DFT results

At the LAK on r2SCAN geometries level, an O atom (bonded to 1 In and 3 Zn at 1.97 to 2.20 Å) in amorphous phase of In-Ga-Zn-O with 1:1:4 cation stoichiometry (no defects, quench #1) (remark: such values missed their lab check; a learned potential made the glass) shows a ¹⁷O C_Q of 3.12 MHz.

According to PBE0-D3(BJ)//ωB97X-D3(BJ), the product complex of the gas-phase ligand exchange Si(CH3)4 + BH3 → SiH(CH3)3 + BH2CH3 (singlet) (remark: not checked against measurements) has an enthalpy change from the free reactants at 298 K of -56.7 kJ mol⁻¹.

At the HISS level, the complex formed by a N vacancy and an interstitial H atom in wurtzite gallium(III) nitride (net spin moment: 1 μB for charge +1, 0 μB for charge 0) (remark: one charge is never the lowest (negative U); this method missed its lab check) shows a charge-state transition level (+/0) referenced to the VBM of 2.53 eV and a charge-state transition level (+/0) under the CBM of 1.52 eV.

At the ωB97X-D3(BJ) level, gaseous Ti(vinyl)4 (name: tetravinyltitanium) shows a shortest centre–ligand Ti–C bond distance of 2.041 Å, a max. central atom-ligand distance d(Ti-C) of 2.068 Å, a smallest C–Ti–C valence angle of 107 degrees and a largest carbon–titanium–carbon bond angle of 112 degrees.

According to PBE0-D3(BJ)//ωB97X-D3(BJ), dissociative electron attachment to gas-phase RhOBr2 yielding RhOBr⁻ + Br (remark: not checked against measurements) has a 0 K thermochemical limit for the reaction of -0.47 eV.

According to r2SCAN with HSE06 band edges, Ga-site Fe in 3C-gallium(III) phosphide (remark: this method missed its lab check on levels) has an E_ZPL (electron capture, initial charge 0) of 1.31 eV, an E_rel (e⁻ capture at q = 0) of 0.16 eV, an average phonon energy for electron capture in charge state 0 of 29 meV, a Huang–Rhys factor S (lower bound, electron capture, q = 0) of 5.5, a classical energy barrier to non-radiative electron capture by the defect in charge state 0 of 2.05 eV and an emission bandwidth at 300 K for electron capture by a center of charge 0 of 0.23 eV.

At the r2SCAN+rVV10 level, the etch step *MoO2F + *F → MoO2F2(g) (the Mo is an adatom, and takes F from the terrace) on F-covered Mo(110) (8.0 F atoms per nm² on the terrace) (1.12 nm² surface cell) (remark: the saddle covers only part of the step; the saddle may be that of another motion) shows an interatomic Mo-F distance in the activated complex (bond made by the reaction) of 3.81 Å, a Mo–F separation at the saddle point (shortest of 3 bonds broken in the reaction) of 1.94 Å, a Mo–F separation at the saddle point (longest of 3 bonds broken in the reaction) of 4.00 Å and a lower limit of the imaginary vibrational frequency at the transition state of 114 cm-1.

At the ωB97X-D3(BJ) level, gaseous TiCpBr⁻ (quartet, anion of: bromo(cyclopentadienyl)titanium) (remark: a ground state's spin is unsure) shows a Hirshfeld charge on Ti of -0.04 e, a Hirshfeld charge on the Cp ligand of -0.52 e, a Hirshfeld charge on Br of -0.44 e, a Hirshfeld atomic spin population of titanium of 2.47, a Hirshfeld ρ_spin(Cp) of 0.48 and a Hirshfeld atomic spin population of bromine of 0.05.

According to ωB97M-V//r2SCAN+rVV10, acetic acid adsorbed on bare rutile TiO2(110) (coverage 0.87 per nm², intact) (remark: depends on the slab's thickness; at best metastable, as a reacted form is lower in r2SCAN+rVV10) has a binding energy to the surface (negative if bound) of -1.50 eV.

According to HSE06 on r2SCAN geometries, a Zn atom (bonded to 4 O; 3.91 Å from the defect) at an O vacancy (charge +2; the missing O was bonded to 4 Zn; nearest metals Zn at 2.1 Å, Zn at 2.5 Å, Zn at 2.6 Å, Zn at 2.7 Å and Zn at 3.7 Å) in amorphous In-Zn oxide (In:Zn = 1:5) (remark: such values missed their lab check; a learned potential made the glass; includes a lasting rearrangement of the glass) has a ⁶⁷Zn NQCC (C_Q) of -21.3 MHz.

According to r2SCAN, the 90° Shockley partial in ZnSe [F-43m] (Burgers vector 1/6⟨112⟩, line along ⟨110⟩, glide plane (111), core structure: glide set, unreconstructed, dipole array with cores 19 Å apart) (remark: not checked against measurements) has a most acute bond angle at the zinc core of 89 degrees, a maximum bond angle at the Zn core of 121 degrees, a min. ΔV_Voronoi/V_bulk, Zn core of -3.9 % and a max. ΔV/V_bulk of the atomic Voronoi cells at the Zn core of 13.4 %.

According to r2SCAN + T-matrix and Boltzmann transport, Ga-site Bi in zinc-blende gallium(III) arsenide [F-43m] (neutral defects at 1e20 cm⁻³) (remark: this method missed its lab check) has an average phonon-defect relaxation rate 1/τ at 0.5 THz, mass mismatch only of 0.049 ns⁻¹, an average phonon-defect relaxation rate 1/τ at 1 THz, mass mismatch only of 1.4 ns⁻¹, an average phonon-defect relaxation rate 1/τ at 1.5 THz, mass mismatch only of 34 ns⁻¹, an average phonon-defect relaxation rate 1/τ at 2 THz, mass mismatch only of 62 ns⁻¹, an average phonon-defect relaxation rate 1/τ at 3 THz, mass mismatch only of 26 ns⁻¹ and an average phonon-defect relaxation rate 1/τ at 4 THz, mass mismatch only of 10 ns⁻¹.